Calculated properties

formula & space group & theory & result \\
\hline
tetragonal thallium barium lanthanum fluoride TlBa2LaF8 & No. 119 & r²SCAN & electron density of states mass 6.5 m_e; effective density of conduction states at 300 K 4.2e+20 per cm³; distance to the next conduction band 0.20 eV; hole mass 4.2 m_e; hole density of states mass 6.9 m_e; effective density of valence states at 300 K 4.5e+20 per cm³ \\
monoclinic K2WO2F4 & No. 12 & HSE06 & theoretical band gap 4.19 eV \\
Hf2SnSb3 & P-4m2 & r²SCAN & interband ε2 (0.5 eV) 36; interband ε2 (0.75 eV) 27; interband ε2 (1 eV) 23; interband ε2 (1.25 eV) 15; interband ε2 (1.5 eV) 16; interband ε2 (2 eV) 21 \\
orthorhombic FrIrTeO6 & No. 74 & r²SCAN & mean Bader charge (Fr) 0.93 e; mean Bader charge (Ir) 2.16 e; mean Bader charge (Te) 3.42 e; mean Bader charge (O) -1.08 e \\
monoclinic CsReO2Cl4 & No. 14 & r²SCAN & shear modulus 4.1 GPa; Young's modulus 10.6 GPa; Poisson ratio 0.30; density 3.87 g/cm³; hydrostatic bulk modulus 8.5 GPa; universal anisotropy index 0.45 \\
orthorhombic intermetallic V3W & No. 71 & r²SCAN & elastic constant (C11) 338 GPa; elastic constant (C12) 166 GPa; elastic constant (C13) 164 GPa; elastic constant (C22) 289 GPa; elastic constant (C23) 216 GPa; elastic constant (C33) 277 GPa \\
trigonal actinium aluminum molybdenum oxide Ac3Al2MoO9 & No. 164 & r²SCAN+U & electrons per atom (filled shells, Mo 4d) 4.0; band centre from the valence band top (filled shells, Mo 4d) -3.11 eV; electrons per atom (filled shells, O 2p) 4.9; band centre from the valence band top (filled shells, O 2p) -3.86 eV \\
rhombohedral intermetallic LaMg2Au2Sn2 & No. 166 & r²SCAN & absorption of a small sphere in water (400 to 700 nm) 11 μm²/μm³; absorption of a small sphere in water (700 to 1350 nm) 5.4 μm²/μm³ \\
hexagonal erbium silicide Er5Si3 & No. 193 & r²SCAN & unscreened plasma energy of free electrons 1.96 eV; lowest plasmon 14.91 eV; sunlight absorbed by an opaque piece 51 %; daylight through a 10 nm film 28 %; width of hyperbolic range 0.00 eV; mean interband ε2 from 800 to 2500 nm 19 \\
cubic K2NaCo(NO2)6 & No. 202 & r²SCAN+U & elastic constant (C11) 56.1 GPa; elastic constant (C12) 19.0 GPa; elastic constant (C44) 18.1 GPa \\
monoclinic calcium niobium molybdenum oxide Ca2NbMoO6 & No. 14 & r²SCAN+U & electrons per atom (filled shells, Nb 4d) 2.6; band centre from the valence band top (filled shells, Nb 4d) -5.26 eV; electrons per atom (filled shells, Mo 4d) 4.1; band centre from the valence band top (filled shells, Mo 4d) -3.02 eV; electrons per atom (filled shells, O 2p) 5.1; band centre from the valence band top (filled shells, O 2p) -3.81 eV \\
monoclinic thallium bromide TlBr5 & No. 8 & r²SCAN+rVV10 & nearest neighbours (Br–Br) 2.36 Å; nearest neighbours (Tl–Br) 3.29 Å \\